Calculated properties

transition-state theory on rev-vdW-DF2//r²SCAN+rVV10 run on amorphous Ta₂O₅ surface with an OH density of 4.7 nm⁻², reaction O-H* + Mo(PhEt)2 → O-Mo(PhEt)(PhEt·H)* (Mo(PhEt)2 = bis(ethylbenzene)molybdenum), 10 Pa gas pressure, 1.27 nm² cell (remark: this method missed its lab check on sticking probabilities; a lower path may exist; crowded by its periodic images; one patch of a glass that a learned potential made; the slab has a lower form) finished: Arrhenius activation energy for reaction from the adsorbed state (250 °C) = 1.17 eV, log10 of the rate constant from the adsorbed state in s⁻¹ at 250 °C = 1.2, lg(rf / s⁻¹) per site, reverse reaction excluded, T = 250 °C = -3.0
ωB97X-D3(BJ) run on transition state of the gas-phase ligand exchange MoH2Cp2 + SiH2Cl2 → MoHCp2Cl + SiH3Cl, singlet pathway finished: imaginary-mode wavenumber (magnitude) = 270 cm^-1, additional inter-reactant Mo–Si bond distance = 3.53 Å, MBO of the extra Mo–Si bond between the two reactants = 0.12, Hirshfeld group charge Q of the atoms originating from the first reactant = 0.54 e
HSE06 ΔSCF on r²SCAN+rVV10 geometries run on pristine am-InGaZnO₄ surface, As atom (bonded to 3 H, and to Zn of the surface) of intact adsorbed AsH3, 0.86 nm⁻² coverage (remark: not checked against measurements; one small patch, and a learned potential made the glass) finished: ΔBE(As 3d5/2) vs. gas-phase AsH₃ (reference As bonded to 3 H) = 0.83 eV
ωB97M-V//ωB97X-D3(BJ) run on gas-phase ion-pair formation e⁻ + AlMe2Et → AlMeEt⁺ + CH3⁻ + e⁻ (remark: not checked against measurements) finished: thermodynamic energy threshold E_thr at 0 K = 9.51 eV